Simulation summary

When Mg$_{15}$NiS$_{16}$ (I4/mmm, #139) (spin-unpolarized) is calculated with r2SCANh, the ΔE$_f$ is -1.59 eV atom⁻¹.